First-principles data

We ran PBEsol on monoclinic CuIn2 [C2/m, no. 12] and found that its cell parameter a is 5.744 Å, its b lattice parameter is 3.256 Å, its cell length c is 6.362 Å, its ρ_calc is 8.184 g/cc, its average nearest-neighbor distance ⟨d_NN⟩ is 2.687 Å and its conventional-cell β is 90.08 °.
When tetragonal WMoO6 [P4mm, no. 99] is calculated with PBEsol, the cell parameter a is 5.285 Å and the cell length c is 3.974 Å.